Calculated properties

Formula  Space group  Case  Method  Result
SrHgAs2O7  P-1  S substituting for O (site 3 of 7), 7.14% S  r²SCAN0+SOC  calculated largest energy gap near the Fermi level 3.708 eV; calculated gap between the highest occupied and lowest unoccupied levels 3.708 eV
Sc4Ir2Pt(10-11) surface  R-3m, #166  t_film = 3.8 Å  GGA-PBEsol  DOS within ~0.2 eV of EF 0.808 states/eV per atom